BaMgSe2 (space group P4/mmm) / DFT (r2SCAN) (remark: doubtful: the cell and its end members may not have kept one structure) / energy of mixing from MgSe and BaSe in the Fm-3m structure: 333.0 meV/atom